Calculations on Ba2HfRuO6 (barium hafnium ruthenium oxide) (space group Fm-3m, #225) (under uniaxial strain of +1.5% in the [001] direction, other dimensions fixed) with r2SCAN yield a density of states within about 0.2 eV of the Fermi level of 0.293 states/eV per atom, a spin polarisation near the Fermi level of -100 %, a largest spin moment on one atom of 1.432 μB, an energy relative to the unstrained cell of 2.882 meV/atom and a uniaxial stress, positive in tension of 4.707 GPa.
Calculations on CdSnO2 (cadmium tin oxide) (space group P4/mmm, #123) with PBE yield a density of states within about 0.2 eV of the Fermi level of 0.127 states/eV per atom.
Calculations on intermetallic Ni3Pd (space group C2/m, #12) with PBEsol yield a density of states within about 0.2 eV of the Fermi level of 1.602 states/eV per atom, a spin polarisation near the Fermi level of -79.19 % and a largest spin moment on one atom of 0.715 μB.
With AM05, we obtain for bcc indium metal a density of states within about 0.2 eV of the Fermi level of 0.485 states/eV per atom and a mean Fermi velocity of 14.24 10⁵ m/s.